Relaxed structures from a DFT study of Ir(cyclo[CCHCHCHCH]) adsorbed on Ir(100)

They can include metastable forms and reference structures, such as a clean host or a free molecule. Learned potentials proposed many of the starting structures, and made any amorphous part.

A slab (C5H4Ir81), relaxed in rev-vdW-DF2 with the first 48 atoms held:
90
Lattice="10.9144 0 0 0 10.9144 0 0 0 25" pbc="T T F"
Ir 0 0 6
Ir 2.729 0 6
Ir 5.457 0 6
Ir 8.186 0 6
Ir 0 2.729 6
Ir 2.729 2.729 6
Ir 5.457 2.729 6
Ir 8.186 2.729 6
Ir 0 5.457 6
Ir 2.729 5.457 6
Ir 5.457 5.457 6
Ir 8.186 5.457 6
Ir 0 8.186 6
Ir 2.729 8.186 6
Ir 5.457 8.186 6
Ir 8.186 8.186 6
Ir 1.364 1.364 7.929
Ir 4.093 1.364 7.929
Ir 6.822 1.364 7.929
Ir 9.55 1.364 7.929
Ir 1.364 4.093 7.929
Ir 4.093 4.093 7.929
Ir 6.822 4.093 7.929
Ir 9.55 4.093 7.929
Ir 1.364 6.822 7.929
Ir 4.093 6.822 7.929
Ir 6.822 6.822 7.929
Ir 9.55 6.822 7.929
Ir 1.364 9.55 7.929
Ir 4.093 9.55 7.929
Ir 6.822 9.55 7.929
Ir 9.55 9.55 7.929
Ir 0 0 9.859
Ir 2.729 0 9.859
Ir 5.457 0 9.859
Ir 8.186 0 9.859
Ir 0 2.729 9.859
Ir 2.729 2.729 9.859
Ir 5.457 2.729 9.859
Ir 8.186 2.729 9.859
Ir 0 5.457 9.859
Ir 2.729 5.457 9.859
Ir 5.457 5.457 9.859
Ir 8.186 5.457 9.859
Ir 0 8.186 9.859
Ir 2.729 8.186 9.859
Ir 5.457 8.186 9.859
Ir 8.186 8.186 9.859
Ir 1.37 1.373 11.805
Ir 4.093 1.364 11.8
Ir 6.816 1.373 11.805
Ir 9.55 1.373 11.813
Ir 1.356 4.105 11.836
Ir 4.093 4.092 11.809
Ir 6.83 4.105 11.836
Ir 1.352 6.817 11.838
Ir 4.093 6.825 11.8
Ir 6.833 6.817 11.838
Ir 9.55 6.819 11.828
Ir 1.367 9.556 11.811
Ir 4.093 9.558 11.802
Ir 6.818 9.556 11.811
Ir 9.55 9.557 11.816
Ir 9.55 4.097 11.85
Ir 0.011 0.017 13.628
Ir 2.735 -0.001 13.634
Ir 5.451 -0.001 13.634
Ir 8.175 0.017 13.628
Ir 2.742 2.723 13.63
Ir 5.444 2.723 13.63
Ir 2.754 5.47 13.637
Ir 5.431 5.47 13.637
Ir 2.75 8.199 13.634
Ir 5.435 8.199 13.634
Ir 0.094 2.671 13.706
Ir 8.092 2.672 13.706
Ir -0.001 8.229 13.673
Ir 8.186 8.229 13.672
Ir 0.046 5.488 13.774
Ir 8.14 5.488 13.774
Ir 9.551 3.793 15.37
C 8.796 7.926 15.703
C 10.299 7.927 15.703
C 8.359 6.51 15.783
C 10.738 6.513 15.782
C 9.55 5.669 15.892
H 7.413 6.247 16.259
H 0.771 6.251 16.258
H 8.278 8.68 16.306
H 10.815 8.681 16.307

A slab (C5H4Ir81), relaxed in rev-vdW-DF2 with the first 48 atoms held:
90
Lattice="10.9144 0 0 0 10.9144 0 0 0 25" pbc="T T F"
Ir 0 0 6
Ir 2.729 0 6
Ir 5.457 0 6
Ir 8.186 0 6
Ir 0 2.729 6
Ir 2.729 2.729 6
Ir 5.457 2.729 6
Ir 8.186 2.729 6
Ir 0 5.457 6
Ir 2.729 5.457 6
Ir 5.457 5.457 6
Ir 8.186 5.457 6
Ir 0 8.186 6
Ir 2.729 8.186 6
Ir 5.457 8.186 6
Ir 8.186 8.186 6
Ir 1.364 1.364 7.929
Ir 4.093 1.364 7.929
Ir 6.822 1.364 7.929
Ir 9.55 1.364 7.929
Ir 1.364 4.093 7.929
Ir 4.093 4.093 7.929
Ir 6.822 4.093 7.929
Ir 9.55 4.093 7.929
Ir 1.364 6.822 7.929
Ir 4.093 6.822 7.929
Ir 6.822 6.822 7.929
Ir 9.55 6.822 7.929
Ir 1.364 9.55 7.929
Ir 4.093 9.55 7.929
Ir 6.822 9.55 7.929
Ir 9.55 9.55 7.929
Ir 0 0 9.859
Ir 2.729 0 9.859
Ir 5.457 0 9.859
Ir 8.186 0 9.859
Ir 0 2.729 9.859
Ir 2.729 2.729 9.859
Ir 5.457 2.729 9.859
Ir 8.186 2.729 9.859
Ir 0 5.457 9.859
Ir 2.729 5.457 9.859
Ir 5.457 5.457 9.859
Ir 8.186 5.457 9.859
Ir 0 8.186 9.859
Ir 2.729 8.186 9.859
Ir 5.457 8.186 9.859
Ir 8.186 8.186 9.859
Ir 1.377 1.378 11.805
Ir 4.098 1.367 11.812
Ir 6.832 1.36 11.824
Ir 9.562 1.363 11.824
Ir 1.368 4.101 11.814
Ir 4.102 4.102 11.834
Ir 6.814 4.098 11.842
Ir 9.542 4.096 11.833
Ir 1.357 6.839 11.83
Ir 4.095 6.819 11.83
Ir 6.813 6.806 11.79
Ir 9.561 6.804 11.805
Ir 1.363 9.564 11.828
Ir 4.089 9.554 11.828
Ir 6.81 9.566 11.802
Ir 9.565 9.566 11.804
Ir 2.732 0.013 13.64
Ir 5.461 0.017 13.64
Ir 0.014 2.732 13.64
Ir 2.733 2.733 13.64
Ir 5.453 2.712 13.649
Ir 8.191 2.7 13.643
Ir 0.032 5.458 13.638
Ir 2.718 5.462 13.645
Ir 8.142 8.12 13.558
Ir 2.716 8.197 13.649
Ir 0.021 0.021 13.69
Ir 8.212 0.026 13.72
Ir 8.229 5.416 13.743
Ir 5.445 5.473 13.729
Ir 0.008 8.226 13.713
Ir 5.468 8.195 13.675
Ir 9.284 9.366 15.404
C 6.37 7.803 15.631
C 7.893 7.814 15.603
C 5.933 6.37 15.718
C 7.14 5.549 15.822
C 8.305 6.387 15.757
H 7.13 4.542 16.237
H 9.273 6.102 16.172
H 5.047 6.123 16.309
H 5.863 8.55 16.256

A slab (C5H4Ir81), relaxed in rev-vdW-DF2 with the first 48 atoms held:
90
Lattice="10.9144 0 0 0 10.9144 0 0 0 25" pbc="T T F"
Ir 0 0 6
Ir 2.729 0 6
Ir 5.457 0 6
Ir 8.186 0 6
Ir 0 2.729 6
Ir 2.729 2.729 6
Ir 5.457 2.729 6
Ir 8.186 2.729 6
Ir 0 5.457 6
Ir 2.729 5.457 6
Ir 5.457 5.457 6
Ir 8.186 5.457 6
Ir 0 8.186 6
Ir 2.729 8.186 6
Ir 5.457 8.186 6
Ir 8.186 8.186 6
Ir 1.364 1.364 7.929
Ir 4.093 1.364 7.929
Ir 6.822 1.364 7.929
Ir 9.55 1.364 7.929
Ir 1.364 4.093 7.929
Ir 4.093 4.093 7.929
Ir 6.822 4.093 7.929
Ir 9.55 4.093 7.929
Ir 1.364 6.822 7.929
Ir 4.093 6.822 7.929
Ir 6.822 6.822 7.929
Ir 9.55 6.822 7.929
Ir 1.364 9.55 7.929
Ir 4.093 9.55 7.929
Ir 6.822 9.55 7.929
Ir 9.55 9.55 7.929
Ir 0 0 9.859
Ir 2.729 0 9.859
Ir 5.457 0 9.859
Ir 8.186 0 9.859
Ir 0 2.729 9.859
Ir 2.729 2.729 9.859
Ir 5.457 2.729 9.859
Ir 8.186 2.729 9.859
Ir 0 5.457 9.859
Ir 2.729 5.457 9.859
Ir 5.457 5.457 9.859
Ir 8.186 5.457 9.859
Ir 0 8.186 9.859
Ir 2.729 8.186 9.859
Ir 5.457 8.186 9.859
Ir 8.186 8.186 9.859
Ir 1.373 1.368 11.833
Ir 4.101 1.369 11.842
Ir 6.813 1.373 11.834
Ir 9.547 1.373 11.814
Ir 1.354 4.075 11.805
Ir 4.101 4.077 11.79
Ir 6.819 4.09 11.83
Ir 9.557 4.11 11.83
Ir 1.35 6.837 11.804
Ir 4.104 6.837 11.802
Ir 6.825 6.826 11.827
Ir 9.552 6.835 11.828
Ir 1.353 9.549 11.825
Ir 4.083 9.546 11.824
Ir 6.817 9.552 11.813
Ir 9.538 9.564 11.805
Ir 8.182 0.004 13.641
Ir 10.901 0.003 13.641
Ir 8.197 2.734 13.645
Ir 10.883 2.73 13.638
Ir 2.773 5.392 13.559
Ir 8.198 5.468 13.649
Ir 5.453 8.203 13.64
Ir 8.182 8.199 13.64
Ir 2.724 10.886 13.644
Ir 5.462 10.897 13.649
Ir 2.686 2.687 13.743
Ir 5.47 2.744 13.729
Ir 5.447 5.467 13.675
Ir 10.906 5.498 13.713
Ir 2.703 8.212 13.72
Ir 10.894 8.206 13.691
Ir 1.629 6.636 15.404
C 3.021 5.084 15.603
C 4.544 5.08 15.631
C 4.986 3.65 15.718
C 3.784 2.823 15.823
C 2.614 3.655 15.757
H 3.8 1.814 16.233
H 1.649 3.367 16.175
H 5.876 3.407 16.306
H 5.047 5.829 16.255

A slab (C5H4Ir81), relaxed in rev-vdW-DF2 with the first 48 atoms held:
90
Lattice="10.9144 0 0 0 10.9144 0 0 0 25" pbc="T T F"
Ir 0 0 6
Ir 2.729 0 6
Ir 5.457 0 6
Ir 8.186 0 6
Ir 0 2.729 6
Ir 2.729 2.729 6
Ir 5.457 2.729 6
Ir 8.186 2.729 6
Ir 0 5.457 6
Ir 2.729 5.457 6
Ir 5.457 5.457 6
Ir 8.186 5.457 6
Ir 0 8.186 6
Ir 2.729 8.186 6
Ir 5.457 8.186 6
Ir 8.186 8.186 6
Ir 1.364 1.364 7.929
Ir 4.093 1.364 7.929
Ir 6.822 1.364 7.929
Ir 9.55 1.364 7.929
Ir 1.364 4.093 7.929
Ir 4.093 4.093 7.929
Ir 6.822 4.093 7.929
Ir 9.55 4.093 7.929
Ir 1.364 6.822 7.929
Ir 4.093 6.822 7.929
Ir 6.822 6.822 7.929
Ir 9.55 6.822 7.929
Ir 1.364 9.55 7.929
Ir 4.093 9.55 7.929
Ir 6.822 9.55 7.929
Ir 9.55 9.55 7.929
Ir 0 0 9.859
Ir 2.729 0 9.859
Ir 5.457 0 9.859
Ir 8.186 0 9.859
Ir 0 2.729 9.859
Ir 2.729 2.729 9.859
Ir 5.457 2.729 9.859
Ir 8.186 2.729 9.859
Ir 0 5.457 9.859
Ir 2.729 5.457 9.859
Ir 5.457 5.457 9.859
Ir 8.186 5.457 9.859
Ir 0 8.186 9.859
Ir 2.729 8.186 9.859
Ir 5.457 8.186 9.859
Ir 8.186 8.186 9.859
Ir 1.367 1.373 11.836
Ir 4.077 1.363 11.835
Ir 6.816 1.362 11.812
Ir 9.56 1.375 11.822
Ir 1.367 4.093 11.844
Ir 4.083 4.079 11.826
Ir 6.825 4.095 11.804
Ir 9.564 4.09 11.841
Ir 1.36 6.825 11.81
Ir 4.091 6.817 11.799
Ir 6.826 6.824 11.797
Ir 9.547 6.819 11.805
Ir 4.105 9.545 11.788
Ir 6.824 9.548 11.8
Ir 9.543 9.543 11.8
Ir 1.363 9.559 11.822
Ir 5.456 2.737 13.636
Ir 8.148 2.728 13.627
Ir 2.791 5.544 13.641
Ir 5.484 5.466 13.627
Ir 8.176 5.469 13.634
Ir 2.745 8.209 13.625
Ir 5.466 8.182 13.626
Ir 8.181 8.183 13.631
Ir 10.907 8.181 13.632
Ir 5.464 10.903 13.627
Ir 8.178 10.901 13.627
Ir 0.006 5.519 13.718
Ir 2.781 10.868 13.701
Ir 10.871 10.877 13.67
Ir 2.758 2.795 13.793
Ir 10.793 2.669 13.885
C 0.567 4.279 15.195
Ir 1.411 1.191 15.388
C 2.014 3.977 15.488
H 2.657 4.868 15.74
C 10.669 3.422 16.031
H 9.611 3.576 16.239
C 1.99 2.937 16.561
C 0.634 2.632 16.901
H 2.855 2.733 17.193
H 0.294 2.16 17.823

A slab (C5H4Ir81), relaxed in rev-vdW-DF2 with the first 48 atoms held:
90
Lattice="10.9144 0 0 0 10.9144 0 0 0 25" pbc="T T F"
Ir 0 0 6
Ir 2.729 0 6
Ir 5.457 0 6
Ir 8.186 0 6
Ir 0 2.729 6
Ir 2.729 2.729 6
Ir 5.457 2.729 6
Ir 8.186 2.729 6
Ir 0 5.457 6
Ir 2.729 5.457 6
Ir 5.457 5.457 6
Ir 8.186 5.457 6
Ir 0 8.186 6
Ir 2.729 8.186 6
Ir 5.457 8.186 6
Ir 8.186 8.186 6
Ir 1.364 1.364 7.929
Ir 4.093 1.364 7.929
Ir 6.822 1.364 7.929
Ir 9.55 1.364 7.929
Ir 1.364 4.093 7.929
Ir 4.093 4.093 7.929
Ir 6.822 4.093 7.929
Ir 9.55 4.093 7.929
Ir 1.364 6.822 7.929
Ir 4.093 6.822 7.929
Ir 6.822 6.822 7.929
Ir 9.55 6.822 7.929
Ir 1.364 9.55 7.929
Ir 4.093 9.55 7.929
Ir 6.822 9.55 7.929
Ir 9.55 9.55 7.929
Ir 0 0 9.859
Ir 2.729 0 9.859
Ir 5.457 0 9.859
Ir 8.186 0 9.859
Ir 0 2.729 9.859
Ir 2.729 2.729 9.859
Ir 5.457 2.729 9.859
Ir 8.186 2.729 9.859
Ir 0 5.457 9.859
Ir 2.729 5.457 9.859
Ir 5.457 5.457 9.859
Ir 8.186 5.457 9.859
Ir 0 8.186 9.859
Ir 2.729 8.186 9.859
Ir 5.457 8.186 9.859
Ir 8.186 8.186 9.859
Ir 1.365 1.365 11.826
Ir 4.097 1.353 11.794
Ir 6.819 1.356 11.804
Ir 9.567 1.378 11.836
Ir 4.087 4.095 11.818
Ir 6.812 4.095 11.818
Ir 9.552 4.098 11.838
Ir 1.348 6.805 11.841
Ir 4.088 6.831 11.796
Ir 6.812 6.836 11.791
Ir 9.551 6.811 11.837
Ir 1.363 9.546 11.811
Ir 4.094 9.549 11.795
Ir 9.549 9.547 11.806
Ir 6.819 9.552 11.799
Ir 1.362 4.084 11.854
Ir 5.447 2.713 13.625
Ir 5.445 5.475 13.623
Ir 2.735 8.198 13.63
Ir 5.455 8.198 13.629
Ir 8.168 8.208 13.631
Ir 10.906 8.204 13.639
Ir 2.74 10.898 13.626
Ir 5.463 10.909 13.629
Ir 8.177 10.9 13.631
Ir 10.91 10.891 13.638
Ir 2.794 2.625 13.695
Ir 8.176 2.718 13.656
Ir 8.108 5.497 13.712
Ir 2.785 5.55 13.692
Ir 10.887 5.489 13.829
Ir 10.88 2.646 13.852
Ir 1.62 4.072 15.309
C 8.944 4.86 15.362
C 8.736 3.398 15.576
C 10.095 2.886 15.927
C 10.169 5.283 15.984
H 7.894 3.144 16.245
H 10.176 1.921 16.436
H 10.329 6.278 16.401
C 10.864 4.059 16.498
H 0.262 4.018 17.555
